Calculated properties

According to DFT-PBE, monoclinic SbAs2P in Pm (remark: doubtful: it includes the strain energy of another functional's geometry) has an energy of mixing from AsP and SbAs in the R3m structure of 50.85 meV/atom.